Computed values

A Cl atom (in BCl2; bonded to B) of the adsorbed product of the step BCl3 → BCl2* + Cl* on bare Ta(110) surface (surface concentration Γ = 0.81 nm⁻²) was studied in RPBE ΔSCF on r2SCAN+rVV10 geometries (remark: not checked against measurements; the product may have lower forms), where its Cl 2p3/2 BE shift (after adding the work function of the surface without adsorbates, reference: Cl attached to B in BCl<sub>3</sub> vapor) equals -3.01 eV.

Within PBEsol ΔSCF on r2SCAN+rVV10 geometries, a Cl atom (in Cl5Si2; bonded to Si; one of 5 alike) of the adsorbed product of the step O-H* + Si2Cl6 → O-Si(SiCl3)Cl2* + HCl (SiCl3 = trichlorosilyl) on GaAs(110) slab with each top Ga terminated by a single OH and each top As by a single H (surface concentration Γ = 0.74 nm⁻²) (remark: not checked against measurements; the surface is metastable, as it has a lower form; the product may have lower forms) is found to have a Cl 2p3/2 binding energy minus that of Cl bonded to Si in gaseous Si<sub>2</sub>Cl<sub>6</sub> of -1.21 eV.

Within r2SCAN ΔSCF on r2SCAN+rVV10 geometries, a Cl atom (in Cl3Hf; bonded to Hf; one of 2 alike) of reacted HfCl4 (split into Cl3Hf (on F and Ga) and Cl (on Ga)) on β-Ga<sub>2</sub>O<sub>3</sub>(010) fluorinated with 2.9 terminal F and 8.7 bridging F per nm² (surface concentration Γ = 0.73 nm⁻²) (remark: not checked against measurements; the surface is metastable, as it has a lower form; other products may be lower) is found to have a Cl 2p3/2 binding energy minus that of Cl bonded to Hf in gaseous HfCl<sub>4</sub> of -1.02 eV, a Cl 2p3/2 CLS in the initial-state approximation, relative to Cl bonded to Hf in isolated HfCl<sub>4</sub> molecules of -0.11 eV and a screening contribution to the Cl 2p3/2 binding energy shift with respect to Cl bound to Hf in gaseous HfCl<sub>4</sub> of -0.91 eV.

Within PBEsol ΔSCF on r2SCAN+rVV10 geometries, a Cl atom (bonded to Ta; Cl-Ta 2.25 Å) of intact adsorbed TaCl5 on bare Si<sub>0.5</sub>Ge<sub>0.5</sub>(100) slab with surface dimers buckled in a p(2 × 2) pattern (surface concentration Γ = 0.82 nm⁻²) (remark: not checked against measurements; one random arrangement of the alloy; partly dissociated, with a bond stretched by over 18%; less sure, as electrons probably drifted into a level that the hole pulls down) is found to have a core-level Cl 2p3/2 binding-energy shift relative to Cl bonded to Ta in gaseous TaCl<sub>5</sub>, a mean over 5 such atoms of -1.37 eV.